Computed values

Within rev-vdW-DF2, ZrTaMo₂S₈ (P6̄m2) is found to have a density of states within about 0.4 eV of the Fermi level of 0.303 states/eV per atom.
Within DFT-r2SCAN, a Ga-for-Co substitution in RhCoAl₂ (Fm3̄m) (1 of 8 replaced) is found to have a density of states within about 0.4 eV of the Fermi level of 0.458 states/eV per atom.
Pt2SnSi2 (P63/mmc) was studied in DFT-HSE06, where its density of states within about 0.4 eV of the Fermi level equals 0.252 states/eV per atom.
Hf₄Zr₃C₂N₅ (Cm) was studied in DFT-HSE06, where its density of states within about 0.4 eV of the Fermi level equals 0.233 states/eV per atom.
Within DFT (LDA), a neutral Ag-on-Y antisite in Y₂AgGa₉ (P4/mmm) (24-atom supercell) is found to have a density of states within about 0.4 eV of the Fermi level of 0.369 states/eV per atom.
A Ga-for-Si substitution (next to 2 Nb, 9 Si and 3 Ta) in TaNb₂Si₆ (C222) (1 of 24 replaced) was studied in DFT-HSE06, where its density of states within about 0.4 eV of the Fermi level equals 0.243 states/eV per atom.
Within DFT-r2SCAN, a neutral Al-on-Cr antisite in Ti₂CrCoPt₂Al₂ (P4̄m2) (32-atom supercell) (remark: doubtful) is found to have a density of states within about 0.4 eV of the Fermi level of 0.322 states/eV per atom, a spin polarisation near the Fermi level of 56.23 %, a net spin moment of the cell of 6.789 μB and a largest spin moment on one atom of 1.640 μB.
Neutral interstitial C in ZrNiSi (Imm2) (24-atom supercell) was studied in vdW-DF-C09, where its density of states within about 0.4 eV of the Fermi level equals 0.543 states/eV per atom.
TaTi₃V₆W₂ (R3m) was studied in DFT-HSE06, where its density of states within about 0.4 eV of the Fermi level equals 1.199 states/eV per atom and its energy of mixing from Ta2V3W and Ti2V3W in the R-3m structure equals 5.899 meV/atom.
Within DFT-HSE06, MgGa₂Al₂ (I4/mmm) (remark: doubtful) is found to have a density of states within about 0.4 eV of the Fermi level of 0.235 states/eV per atom.
O substituting for N in La3AlN (R-3m) (1 in 7) was studied in DFT-HSE06, where its density of states within about 0.4 eV of the Fermi level equals 0.392 states/eV per atom.
Within HISS, a neutral Ti vacancy defect (site 2 of 3) in Ti₅NbRu₆ (Immm) (24-atom supercell) is found to have a density of states within about 0.4 eV of the Fermi level of 0.186 states/eV per atom.